DFT results

P at the Σ5 symmetric tilt GB in bcc Mo with boundary plane (310) and tilt axis [001], interstitial impurity, 3.19 impurity atoms per nm²
functional: DFT-r2SCAN
remark: the solute changed the boundary's structure
shortest phosphorus-molybdenum distance: 2.42 Å
QTAIM (Bader) atomic charge of the P solute: -1.31 e
additional expansion perpendicular to the boundary plane vs. the clean boundary: 0.31 Å